- Zn-substituted m-phase Hf0.5Zr0.5O2 (P21/c) with a Zn cation fraction of 3.12% and a compensating O-vacancy fraction of 1.56%, clamped to the polar phase's (001) plane at -2% biaxial strain, in its own lowest orientation, one quasi-random Zr16Hf15ZnO63 cell: DFT (LDA) (remark: not checked against measurements) average clamped static dielectric constant 17.5, ε⊥ at constant strain (long axis ∥ film normal, twofold axis in the film plane) 15.1, mean electronic dielectric constant 5.14, lowest principal static dielectric constant at constant strain 14.8, second-largest principal static permittivity at constant strain 18.4, highest principal static relative permittivity at constant strain 19.4
- slab model of the orthorhombic Pca21 Hf0.5Zr0.5O2 (101) surface (free-standing, 8 cation layers), polar axis c, Hf and Zr in alternate planes, at -3% biaxial strain, with 1 × (OH⁻ added on the positive face and H⁺ added on the negative face) per 35 Å² cell: one-shot HSE06 on r2SCAN+rVV10 orbitals and geometries (remark: not checked against measurements; rough, as the bare film leaves this phase) E_ads per charge pair put on the faces of the bare film by taking up H2O (negative if favourable) -2.387 eV